First-principles data

At the r²SCAN+rVV10 level, bct Si (I4/mmm) shows a shear modulus (Hill average) of 49.80 GPa, a Young's modulus (Hill average) of 126.2 GPa, an elastic constant C11 of 152.2 GPa, an elastic constant C12 of 61.18 GPa, an elastic constant C13 of 46.48 GPa and an elastic constant C33 of 201.8 GPa. In experiments on Si (Fd-3m), the shear modulus is 65.97 GPa (298 K, quasi-isotropic). In experiments on Si (diamond cubic, Fd-3m), the Young's modulus is 179 GPa (298 K).
At the DFT (PBE) level, ordered InSb0.75P0.25 (P-43m) (remark: doubtful) shows a shear modulus (Hill average) of 15.18 GPa, a Young's modulus (Hill average) of 40.52 GPa, a highest zone-centre vibration of the computed cell of 253.9 cm⁻¹, a Poisson's ratio (Hill average) of 0.335, a Vickers hardness (empirical estimate) of 2.292 GPa and a longitudinal speed of sound in a polycrystal of 3.409 km/s.
At the MACE-MPA-0 (machine-learned potential) level, YSc3InN5 (Imm2) shows a shear modulus (Hill average) of 125.8 GPa, a Young's modulus (Hill average) of 305.5 GPa, a Poisson's ratio (Hill average) of 0.214, a longitudinal speed of sound in a polycrystal of 7.970 km/s, a transverse speed of sound in a polycrystal of 4.805 km/s and an elastic Debye temperature of 682.4 K.
At the DFT (PBE) level, ordered Hf0.5Zr0.5SiSe0.25S0.75 (I4mm) (remark: doubtful) shows a shear modulus (Hill average) of 49.74 GPa, a Young's modulus (Hill average) of 122.7 GPa, a Poisson's ratio (Hill average) of 0.234, a longitudinal speed of sound in a polycrystal of 4.665 km/s, a transverse speed of sound in a polycrystal of 2.750 km/s and an elastic Debye temperature of 350.1 K.